Calculated properties

rev-vdW-DF2 run on CH3NC(CH3)NCH2 adsorbed on Ru(10-15) already carrying 23.6 B adatoms per square nanometre, supercell area of 1.35 nm² (remark: the surface itself rearranges; the search may have missed a lower arrangement of the layer) finished: shortest C–B bond length between adsorbate and surface = 1.61 Å, shortest N–B bond length between adsorbate and surface = 1.51 Å, longest intra-adsorbate C-N bond length = 1.48 Å, C–C bond distance in the adsorbate = 1.49 Å